DFT results

Q: What does r2SCAN meta-GGA give for SrRhZn [P-6m2, no. 187]?
A: The N(E) within ~0.2 eV of EF is 0.325 states/eV per atom, the Fermi velocity averaged over the Fermi surface is 7.466 10⁵ m/s, the unscreened plasma energy averaged over polarisation directions is 4.633 eV, the ωp (basal plane) is 5.269 eV, the Drude ħω_p (c-axis component) is 2.979 eV and the direction-averaged resistivity scaling figure of merit (ρ0λ) is 17.61 10⁻¹⁶ Ω m².

Task: estimate the DFT (PBEsol) result for SrRhAl4Si2 [P4/mmm].
Answer: resistivity ρ at 300 K 24.6 μΩ·cm